Calculated properties

* titanium platinum nickel germanide Ti5Pt3Ni2Ge5 (space group C2), at p = 10 GPa: GW (G₀W₀@r2SCAN) theoretical band gap 1.08 eV
* C16H24B2P2 (space group P-1): r2SCAN+D3(BJ) theoretical band gap 4.27 eV
* anorpiment (As2S3) (space group P-1), at 1 GPa: HSEsol theoretical band gap 2.44 eV; vs measured: As2S3 (amorphous) at ambient pressure: optical gap 2.3 eV (approximate one-photon absorption edge)
* Sr2Pd4As3Pb (space group P-4m2), -2.25% (110) biaxial strain, out-of-plane dimension fixed: rSCAN theoretical band gap 0.00 eV